Computed values

anti-ThCr2Si2-type La₂BiO₂, cell and coordinates from the r²SCAN meta-GGA | r2SCAN+SOC | product of bulk resistivity and electron mean free path for current along a, with constant mean free path 22.8 ×10⁻¹⁶ Ω m² | product of bulk resistivity and electron mean free path for current along c, with constant mean free path 1480 ×10⁻¹⁶ Ω m² | ρλ product (constant mean free path, from the direction-averaged conductivity) 33.9 ×10⁻¹⁶ Ω m²